Crystal	Space group	System	Method	Remark	Result	observed
MgRuN2	R3m	point defect v_{Mg} (q = 0), 28-atom cell, from the pure elements	GGA-PBE	-	formation enthalpy 2.93 eV	-
Al4Co	P-1	-	GGA-PBE	-	density 3.809 g/cm³; average distance from each atom to its closest neighbor 2.516 Å; mean bond length at the Al site for 8-fold coordination 2.696 Å	-
HfTiN(010) surface	Cmmm	11.2 Å film	r²SCAN	-	average DOS within approximately ±0.2 eV of the Fermi level 0.774 states/eV per atom	-
rock-salt lanthanum phosphide	Fm-3m	point defect Ba_{La}, 1 in 16	PET-MAD-S 1.6 (machine-learned potential)	-	energy of substitution 1.62 eV	-
BiSbSeTe2	-	point defect v_{Te} (q = 0) (next to 2 Bi and 1 Sb) in a sheet, 20-atom cell	GGA-PBE	doubtful	EA 4.31 eV	-
TaWMo(11-20) surface	P3m1	6.8 Å film	MACE-MPA-0 (machine-learned potential)	-	surface energy σ 3.01 J/m2	-
Mn3CoPt2Ni2	C2/m	-	GGA-PBEsol	-	formation energy -0.07 eV/atom	-
dhcp silver(0001) surface	-	16.5 Å film	PBE+rVV10L	-	vacuum work function 4.50 eV	Ag (Fm-3m): work function = 4.74 eV
MoNiSi	F-43m	-	GGA-PBEsol	-	average DOS within approximately ±0.2 eV of the Fermi level 1.122 states/eV per atom; Fermi velocity averaged over the Fermi surface 2.070 10⁵ m/s; electron spin polarization in an energy window around E_F 18.13 %; largest local spin magnetic moment μ_spin 0.898 μB	-
zirconium disulfide	-	point defect Bi_{S} in a sheet, 1 in 24	HSE	doubtful	total spin magnetic moment of the cell 1 μB; largest local spin magnetic moment μ_spin 0.298 μB	-
SnSi3	Pmn21	(100) surface, 4.0 Å film, hydrogen-capped	rVV10	-	EA 3.13 eV	-
CdGePAs(11-20) surface	R3m	4.1 Å film	GGA-PBEsol	-	theoretical energy band gap 1.06 eV	-